Calculated properties

According to r2SCAN, Pt$_{2}$InBi [P$\bar{6}$m2, hexagonal] has a density of 13.75 g/cm³, an energy above competing phases of 10 meV/atom, a cohesive energy of 4.47 eV/atom and a states at Fermi level of 0.40 per eV per atom. According to r²SCAN+rVV10, Mn2Al [I4/mmm] has a volume of 13.3 Å³ per atom. At the r²SCAN+rVV10 level, ZB indium phosphide shows a shear modulus of 34 GPa and a Young's modulus of 88 GPa. In the lab, it shows a shear modulus of 33 GPa and a Young's modulus of 86 GPa. At the r2SCAN level, Ni$_{3}$Cu$_{4}$Zn [P4mm, tetragonal] shows a bulk modulus of 175 GPa. At the r2SCAN level, yttrium oxyselenide [P$\bar{3}$m1, trigonal] shows a bulk modulus of 118 GPa. At the r2SCAN level, Ba$_{4}$SI$_{3}$ [P2/c, monoclinic] shows a bulk modulus of 26 GPa. According to PBEsol with the coupling to phonons, Zr$_{6}$ZnBi$_{2}$ [P$\bar{6}$2m, hexagonal] has a Sommerfeld coefficient γ of 11.92 mJ/(mol K²). According to r²SCAN+rVV10, a Li$_{2}$ZnS$_{2}$(10$\bar{1}$3) slab [P3m1, trigonal] has a surface energy of 0.57 J/m². At the r2SCAN level, a Li$_{2}$EuSiSe$_{4}$(100) slab [I$\bar{4}$2m, tetragonal] shows an ionization potential of 4.51 eV. According to HSE06, Zn3Te2Se [Cc] has a calculated least direct gap of 2.16 eV. According to HSE06, PbAs$_{2}$O$_{6}$ [P$\bar{3}$1m, trigonal] has a calculated least direct gap of 4.24 eV. At the optB86b-vdW level, LiCaN [Pnma] shows a net moment of 0.00 μB per atom.